Computed values

Pb$_7$S$_2$Se$_2$Te$_3$ (P-1) / GGA-PBEsol (remark: doubtful: it relaxed to a cell whose proportions differ from the given one's by over 8%) / formation energy from the elements: -0.5 eV/atom
WSiGe (Amm2) / PET-OMAD-S (machine-learned potential) / Debye characteristic temperature from elastic data: 404.4 K
LaC$_8$ (P6/mmm) / HISS+SOC / computed band gap: 0.0 eV
Hf$_4$ZrSe$_{10}$ (C2/m), sheet, 2 ML / r2SCAN meta-GGA / ionization potential: 5.9 eV
Cd$_2$Zn$_3$S$_4$Se (Imm2) / r2SCAN meta-GGA / orientationally averaged effective hole mass (harmonic average): 0.416 m₀
SrCaAg$_3$ (Cmcm) / PET-MAD-S 1.6 (machine-learned potential) / K$_0$: 41 GPa
LiCaGaF$_6$ (P312), neutral interstitial fluorine (F$_\text{i}$), 27-atom supercell / HSE06 hybrid DFT / computed maximum bandgap in the neighbourhood of the Fermi energy: 4.716 eV / computed energy of the lowest unoccupied state relative to the highest occupied state: 4.067 eV / net spin magnetisation per cell: 1 μB / largest single-site spin moment (m$_{max}$): 0.696 μB
eulytine (Bi$_4$Si$_3$O$_{12}$), titanium incorporated on the bismuth sublattice (Ti$_\text{Bi}$), 1 in every 8 substituted / r2SCAN meta-GGA / substitution energy E$_{sub}$: -3.1 eV
ZrTi$_2$Ir (Ama2) / HSE06 hybrid DFT / computed band gap: 0.0 eV
YHf$_2$N$_3$ (P-3m1) / PET-OMAD-S (machine-learned potential) / V/N: 12 A^3/atom
CoNiCu$_3$ (I4mm), (110) facet, 7.0 Å thick / r2SCAN+rVV10 (remark: doubtful: it includes the strain energy of another functional's geometry) / surface energy γ: 2.3 J/m2
fluorite NpO$_2$, tantalum incorporated on the neptunium sublattice (Ta$_\text{Np}$), 1 in every 8 substituted / LDA+U / net spin magnetisation per cell: 22 μB / largest single-site spin moment (m$_{max}$): 3.606 μB
FeCo$_3$ (R-3m), (11-20) facet, 3.7 Å thick / PBEsol+SOC / electron work function: 4.3 eV
BaIr8P4 (I4/m), (110) surface, 7.3 Å film / PET-OMat-S (machine-learned potential) / surface energy γ: 1.7 J/m2
GaBr$_2$, (001) film, ~10 Å thick, outermost Br replaced by Cl / HSEsol / E$_{vac}$ − E$_{CBM}$: 3.4 eV
MgHgS$_2$ (Cm), (010) facet, 8.2 Å thick / r2SCAN meta-GGA / E$_{vac}$ − E$_{CBM}$: 4.2 eV